| compound | space group | case | theory | remark | result |
|---|---|---|---|---|---|
| beta-Si3N4 | P63/m | interstitial B | r2SCAN meta-GGA | the guest may have taken a host atom's site | distance from the B atom to its nearest neighbour, N (charge +1) 1.47 Å; distance from the B atom to its nearest neighbour, N (charge 0) 1.52 Å |
| wurtzite InN | P63mc | B_In | HSE06 hybrid DFT | this charge state isn't settled | distance from the B atom to its nearest neighbour, N (charge +4) 1.46 Å; displacement of the B atom from the lattice site (charge +4) 0.70 Å; distance from the B atom to its nearest neighbour, N (charge +1) 1.53 Å; displacement of the B atom from the lattice site (charge +1) 0.62 Å |